- Mg4Rh2PtAu [R-3m]: MACE-MPA-0 (machine-learned potential) B0 109 GPa